Within DFT (PBEsol), Sr$_4$RhAg$_2$ (C2/m) (remark: without LO-TO splitting) is found to have a highest phonon wavenumber at q = 0 (without LO–TO splitting) of 144 cm-1.
Within DFT (PBEsol), BaZn$_3$Ga (I4mm) is found to have a DOS within ~0.4 eV of E$_F$ of 0.565 states/eV per atom.
Within r2SCAN meta-GGA, Ga2Al2Te3Se3 (P1) is found to have an effective mass of electrons of 0.25 m_e.
Within SCAN+rVV10, a neutral interstitial hydrogen atom in ordered ZnSe$_{0.75}$Te$_{0.25}$ (Pmm2) (32-atom host supercell, chemical potentials taken from the elemental phases) (remark: doubtful: it includes the strain energy of another functional's geometry) is found to have a defect formation enthalpy ΔH$_f$ of 2.31 eV.
Sb$_2$Se$_2$S (C2/m) was studied in PET-MAD-S 1.6+D3(BJ) (machine-learned potential), where its polycrystalline shear modulus in the Voigt-Reuss-Hill approximation equals 22.71 GPa, its Hill-averaged Young's modulus equals 57.22 GPa and its VRH Poisson's ratio equals 0.260.
Within SevenNet-l3i5 (machine-learned potential), S substituting for N (site 1 of 3) in ZrNb2N3 (P-6m2) (1 in 24) is found to have a substitutional energy of 1.71 eV.
Hf$_2$IrPd (Cmcm) was studied in DFT (PBEsol), where its DOS within ~0.2 eV of E$_F$ equals 0.695 states/eV per atom, its polycrystalline shear modulus in the Voigt-Reuss-Hill approximation equals 45.53 GPa, its Hill-averaged Young's modulus equals 126.0 GPa, its VRH Poisson's ratio equals 0.384, its aggregate compressional wave velocity V$_P$ equals 3.992 km/s and its isotropic aggregate V$_S$ equals 1.733 km/s.
Within rev-vdW-DF2, In substituting for Sn in SnSi7 (P21/m) (1 in 8) is found to have a DOS within ~0.4 eV of E$_F$ of 0.132 states/eV per atom.
Antimony replacing molybdenum (3-fold site) in MoReS$_3$Te (Pm) (1/4 substitution) was studied in rVV10, where its DOS within ~0.4 eV of E$_F$ equals 0.394 states/eV per atom.
Y$_2$RhGa$_6$ (P$\bar{3}$) was studied in DFT-LDA, where its DOS within ~0.4 eV of E$_F$ equals 0.556 states/eV per atom.
Y$_3$RhPd$_2$Sn$_3$ (P31m) was studied in r²SCAN+SOC, where its DOS within ~0.4 eV of E$_F$ equals 0.382 states/eV per atom.
Within mTASK, a neutral lanthanum antisite on the indium site in LaRhIn (P31m) (27-atom supercell) is found to have a DOS within ~0.4 eV of E$_F$ of 0.616 states/eV per atom.
Within r²SCAN-L, Cr$_2$Rh$_3$ (I4/mmm) is found to have a DOS within ~0.2 eV of E$_F$ of 0.995 states/eV per atom.
Within r²SCAN+rVV10, Fe substituting for Co in Sc3CoIn (P63/mmc) (1 in 6) is found to have a DOS within ~0.4 eV of E$_F$ of 0.789 states/eV per atom.
Within r²SCAN+D3(BJ)-ATM, hafnium replacing silver in AgAlTe$_2$ (I$\bar{4}$2d) (1/10 substitution) (remark: doubtful: the moment doesn't fit the electron count, so bands are partly filled on this k-mesh) is found to have a total magnetization of the cell of 2.75 Bohr magnetons and a maximum local spin moment of 1.096 Bohr magnetons.
Within MACE-MPA-0 (machine-learned potential), Ba2LaRhO6 (Fm-3m) is found to have a lowest optical phonon frequency at Γ (imaginary shown as negative) of -88.54 cm-1.
Experimentally, bulk CuInS2 (chalcopyrite, I-42d) has a band gap of 1.53 eV. Within HISS, a (010)-oriented CuInS$_2$ surface (Pna2$_1$) (3.9 Å slab) is found to have a calculated E$_g$ of 2.72 eV.
Y$_4$Rh$_2$Au (R$\bar{3}$m) was studied in optB88-vdW, where its calculated E$_g$ equals 0.00 eV.
Within HISS, tin replacing niobium (next to 7 Mo and 1 Nb) in Nb$_9$Mo$_7$ (Pm$\bar{3}$m) (1/18 substitution) is found to have a DOS within ~0.4 eV of E$_F$ of 0.620 states/eV per atom.
MoVPtWSe8 (P2) was studied in r²SCAN+rVV10 (remark: doubtful: the cell and its end members may not have kept one structure), where its E$_{mix}$ (ref. MoVPt$_2$Se$_8$ and MoVW$_2$Se$_8$, both P2) equals 31.34 meV atom⁻¹.
Within HSE06 hybrid DFT, a neutral Te vacancy (site 3 of 3) in SnGe4S2Te3 (Cm) (30-atom cell) is found to have a calculated width of the largest electronic gap close to E$_F$ of 0.558 eV and a calculated energy gap between occupied and unoccupied states of 0.558 eV.
A (110) film of MnCoPtGa (about 8 Å thick) was studied in DFT (PBEsol), where its a-axis lattice constant equals 4.189 angstrom, its unit-cell edge length b equals 5.924 angstrom, its average nearest-neighbor distance equals 2.499 angstrom and its thickness d from the bottommost to the topmost atom equals 6.559 angstrom.
Within r2SCAN meta-GGA, Cs2SrSn2S4 (C2/m) is found to have an effective mass of electrons of 0.45 m_e.
Within HSE12, Sc$_6$IrO$_{12}$ (R$\bar{3}$) is found to have a calculated width of the largest electronic gap close to E$_F$ of 2.753 eV, a calculated energy gap between occupied and unoccupied states of 2.564 eV and a maximum local spin moment of 1.520 Bohr magnetons.